Simulation summary

When Sc3Rh2In4 (P-6, hexagonal) is calculated with DFT-r2SCAN, the real relative permittivity (n² − k²) at 633 nm is 4.5 and the imaginary part of the dielectric function at 633 nm is 21.
We ran DFT-r2SCAN on Mg2RhGeSi (C2/m) and found that its real relative permittivity (n² − k²) at 633 nm is 0.88 and its imaginary part of the dielectric function at 633 nm is 15.
We ran DFT-r2SCAN on Ag2AuAl (I4/mmm, tetragonal) and found that its real relative permittivity (n² − k²) at 633 nm is -15 and its imaginary part of the dielectric function at 633 nm is 15.
We ran DFT-r2SCAN on Sr2ScRh4Sn3 (P-4m2, tetragonal) and found that its real relative permittivity (n² − k²) at 633 nm is 1.6 and its imaginary part of the dielectric function at 633 nm is 14.
When Ca3Zn2Al7 (R-3m, rhombohedral) is calculated with DFT-r2SCAN, the real relative permittivity (n² − k²) at 633 nm is -9.3 and the imaginary part of the dielectric function at 633 nm is 26.
We ran DFT-r2SCAN on Mg5ZnIn (P4/mmm, tetragonal) and found that its real relative permittivity (n² − k²) at 633 nm is -27 and its imaginary part of the dielectric function at 633 nm is 18.
We ran DFT-r2SCAN on BaAgAl2 (R-3m, rhombohedral) and found that its real relative permittivity (n² − k²) at 633 nm is 0.76 and its imaginary part of the dielectric function at 633 nm is 9.9.
We ran DFT-r2SCAN on HoRu2Si2 (I4/mmm, tetragonal) and found that its real relative permittivity (n² − k²) at 633 nm is 5.9 and its imaginary part of the dielectric function at 633 nm is 15.
When Ag6Zn6Ga (P6/mmm) is calculated with DFT-r2SCAN, the real relative permittivity (n² − k²) at 633 nm is -23 and the imaginary part of the dielectric function at 633 nm is 21.
When Pd2Au3 (Cmcm) is calculated with DFT-r2SCAN, the real relative permittivity (n² − k²) at 633 nm is -6.8 and the imaginary part of the dielectric function at 633 nm is 19.
When ZrAl2 (P63/mmc) is calculated with DFT-r2SCAN, the real relative permittivity (n² − k²) at 633 nm is 2.9 and the imaginary part of the dielectric function at 633 nm is 28.
We ran DFT-r2SCAN on Sc4MgRu2Ga (R-3m, rhombohedral) and found that its real relative permittivity (n² − k²) at 633 nm is 8.9 and its imaginary part of the dielectric function at 633 nm is 17.
We ran DFT-r2SCAN on LaCu5Al7 (Imm2, orthorhombic) and found that its real relative permittivity (n² − k²) at 633 nm is -2.1 and its imaginary part of the dielectric function at 633 nm is 33.
We ran DFT-r2SCAN on Sr8Au3In4N5 (Immm) and found that its real relative permittivity (n² − k²) at 633 nm is 8.9 and its imaginary part of the dielectric function at 633 nm is 13.
When Ca2NiPt4Ge3 (P-4m2, tetragonal) is calculated with DFT-r2SCAN, the real relative permittivity (n² − k²) at 633 nm is -8.8 and the imaginary part of the dielectric function at 633 nm is 16.
When YPb3 (Pm-3m, cubic) is calculated with DFT-r2SCAN, the real relative permittivity (n² − k²) at 633 nm is -18 and the imaginary part of the dielectric function at 633 nm is 21.
We ran DFT-r2SCAN on Ca2Au2InGa3 (Cm) and found that its real relative permittivity (n² − k²) at 633 nm is -2.7 and its imaginary part of the dielectric function at 633 nm is 21.
We ran DFT-r2SCAN on Hf2Pt3Au3 (R32) and found that its real relative permittivity (n² − k²) at 633 nm is 8.8 and its imaginary part of the dielectric function at 633 nm is 22.
We ran DFT-r2SCAN on Ta2NbIr3 (Imma, orthorhombic) and found that its real relative permittivity (n² − k²) at 633 nm is 5.9 and its imaginary part of the dielectric function at 633 nm is 23.
We ran DFT-r2SCAN on Ca2Rh3PtGe4 (P-4m2, tetragonal) and found that its real relative permittivity (n² − k²) at 633 nm is -8.7 and its imaginary part of the dielectric function at 633 nm is 10.
When HfTaTe4 (C2/m) is calculated with r²SCAN+rVV10, the real relative permittivity (n² − k²) at 633 nm is 2.9 and the imaginary part of the dielectric function at 633 nm is 6.3.
We ran DFT-r2SCAN on Li23Sr6 (Fm-3m) and found that its real relative permittivity (n² − k²) at 633 nm is -8.8 and its imaginary part of the dielectric function at 633 nm is 1.7.
We ran DFT-r2SCAN on FeCo2Ir (P4/mmm) and found that its real relative permittivity (n² − k²) at 633 nm is -9.7 and its imaginary part of the dielectric function at 633 nm is 29.
We ran DFT-r2SCAN on NiPt2Ge3 (C2/m, monoclinic) and found that its real relative permittivity (n² − k²) at 633 nm is -6.0 and its imaginary part of the dielectric function at 633 nm is 15.
We ran DFT-r2SCAN on Sr2Pt5Cu5 (Pmmm, orthorhombic) and found that its real relative permittivity (n² − k²) at 633 nm is -4.1 and its imaginary part of the dielectric function at 633 nm is 27.
When Zr2PdZn16 (R3m, rhombohedral) is calculated with DFT-r2SCAN, the real relative permittivity (n² − k²) at 633 nm is 0.86 and the imaginary part of the dielectric function at 633 nm is 20.
We ran DFT-r2SCAN on Ca2Pd6Sb3 (P-62m) and found that its real relative permittivity (n² − k²) at 633 nm is -0.18 and its imaginary part of the dielectric function at 633 nm is 19.
We ran DFT-r2SCAN on Li4RuPdGa2 (P-4m2, tetragonal) and found that its real relative permittivity (n² − k²) at 633 nm is -11 and its imaginary part of the dielectric function at 633 nm is 15.
We ran DFT-r2SCAN on ScIn2 (Pnma, orthorhombic) and found that its real relative permittivity (n² − k²) at 633 nm is -0.94 and its imaginary part of the dielectric function at 633 nm is 21.
When Hf2Ti2N3 (C2/m) is calculated with DFT-r2SCAN, the real relative permittivity (n² − k²) at 633 nm is 3.7 and the imaginary part of the dielectric function at 633 nm is 16.
We ran DFT-r2SCAN on Ca5Sn3 (P63/mcm) and found that its real relative permittivity (n² − k²) at 633 nm is 4.8 and its imaginary part of the dielectric function at 633 nm is 17.
When Ba3Cu2Zn (P4/mmm, tetragonal) is calculated with DFT-r2SCAN, the real relative permittivity (n² − k²) at 633 nm is 0.16 and the imaginary part of the dielectric function at 633 nm is 6.0.